Computed values

Rb2MgZnAu2Te4 [C222]
functional: B3PW91
remark: doubtful: it includes the strain energy of another functional's geometry
formation energy referenced to the Cmme phases of RbMgAuTe₂ and RbZnAuTe₂: -0.020 meV/atom